1. diamond cubic Si [Fd-3m], Zn on Si's site next to a vacancy of Si, charge -1, spin 1/2, about Cs symmetry, nucleus: Si with 3 Si at 2.36 to 2.41 Å and 1 Zn at 2.76 Å, 3.62 Å from the atom with the most spin, mean of 2 alike: r2SCAN on HSE06 geometries local spin population from Voronoi analysis 0.052 electrons
2. bare Ru(0001), reaction [C4H9S]* + HfCl4 → Cl* + [C4H9S]HfCl3 at a full inhibitor layer of butanethiol (bound by BuSH → C4H9S* + ½ H2; 5.7 per nm²), less one molecule per cell,, 1.57 nm² cell, gas at 10 Pa: transition-state theory on optB88-vdW//r2SCAN+rVV10 (remark: not checked against measurements; from a constrained structure, not a true saddle; the top may be a constrained point on the way into the layer; with estimated vibrations) base-10 logarithm of the unimolecular rate constant from the adsorbed state in s⁻¹ at 250 °C 0.7
3. bare (110) face of RuAl, surface Al atom (bonded to 6 Ru and 3 Al, and to N of the adsorbate; 0.1 Å above the adsorbate-free surface's top heavy atom) beside reacted Sn(NMe2)4 (split into C6H18N3Sn (on Al and Ru) and C2H6N (on Al and Ru)), adsorbate coverage of 1.00 per nm²: PBEsol ΔSCF on r2SCAN+rVV10 geometries (remark: its lab check passed, but had no case like this; its calibration, in a metal, may not carry over; other products may be lower) Al 2p3/2 binding energy (referenced to the Fermi level, calibrated to one measured line) 72.10 eV
4. initially bare W(110), after adsorbing 7.1 F per nm², removal of one surface atom as WF4(g), 0.85 nm² cell: rev-vdW-DF2//r2SCAN+rVV10 (remark: not checked against measurements; an upper bound) E$_{rem}$, lowest value among the sites found, any ligands sourced from the surface 7.03 eV
5. amorphous Ga2O3, O atom (bonded to 3 Ga; 3.25 Å from the defect) at interstitial H (charge -1; as H on metal; nearest metals Ga at 1.6 Å, Ga at 2.3 Å, Ga at 2.6 Å, Ga at 2.7 Å and Ga at 3.1 Å): HSE06 on r2SCAN geometries (remark: such values missed their lab check; a learned potential made the glass; usually not the lowest form at this charge; includes a lasting rearrangement of the glass) C_Q(¹⁷O) 4.95 MHz
6. beta-silicon nitride, P-C pair (PSi–CN), charge 0, C1 symmetry, local vibrational mode: the 2nd highest of 2, mostly of atoms other than the defect's P and C, in a phonon gap: DFT-r2SCAN (remark: its lab check passed, but had no case like this) isotopic shift in harmonic frequency on replacing ¹⁴N with ¹⁵N at a site 1.69 Å from the defect's P -15.2 cm-1
7. Si$_{44}$N$_{62}$H$_{26}$ model of a-SiN:H with 20% hydrogen content, one HF molecule, single-cell bottleneck in a ring containing 9 silicon and 9 nitrogen atoms, center-to-nearest-atom distance 1.58 Å in the pristine glass, closest approach 1.40 Å between H and N, evaluated at the transition state: r2SCAN+rVV10 (remark: the glass is a bond-switching model; for the intact gas, which may also react with the glass) net charge of the molecule from Bader analysis -0.13 e, molecular bond length 1.047 Å, largest single-atom displacement of the glass network 1.11 Å, ΔE$_{strain}$ of the amorphous host 0.48 eV
8. transition state in the aqueous cleavage of the Ge-H bond of GeH(GeH3)2-H (a cluster model of germanium) by HF2⁻, 2 further explicit waters, etchant at 1 mol/L, direct path with no adduct; at this point: Ge-F forms, Ge-H breaks and H transfer: B3LYP-D4/C-PCM interatomic distance r(Ge-H) for the bond to the departing group 1.935 Å, imaginary frequency magnitude 487 cm-1, length of the partially formed Ge-F bond 2.006 Å, bond angle between the attacking and departing groups 174 degrees
9. Y$_5$Ni$_2$Bi [I4/mcm], after r2SCAN structural relaxation: PBEsol + Boltzmann transport with a constant mean free path (remark: the same calculation in r2SCAN missed its lab check) weak-field ordinary Hall coefficient at 295 K with the magnetic field along the a axis 2.50 ×10⁻¹⁰ m³/C, low-field ordinary R$_H$ (295 K, H ∥ c) -6.38 ×10⁻¹⁰ m³/C, directionally averaged low-field Hall coefficient R$_0$ at T = 295 K -0.459 ×10⁻¹⁰ m³/C
10. the gas-phase dissociative ionization e⁻ + Ga(OSiH3) → Ga + SiH3O⁺ (rearranged) + 2 e⁻: ωB97M-V//ωB97X-D3(BJ) (remark: not checked against measurements) minimum energy thermochemically required for the reaction at 0 K 11.12 eV
11. gas-phase reaction PH2(OtBu) → PH + tBuOH: ωB97M-V//PBE0-D3(BJ) (remark: not checked against measurements; the products need a change of spin) single-step barrier height in enthalpy at 298 K 258.6 kJ/mol, Δ‡G (one step, 298 K, 1 bar) 257 kJ/mol, Δ‡G (one step, 500 K, 1 bar) 255 kJ/mol, Δ‡G (one step, 700 K, 1 bar) 253 kJ/mol
12. gaseous GaHI, name: hydridoiodogallium: CCSD(T)//ωB97X-D3(BJ) (remark: not checked against measurements) first vertical ionization energy 8.03 eV, IE_ad 7.15 eV, electron affinity E(optimized neutral) − E(optimized anion) 2.22 eV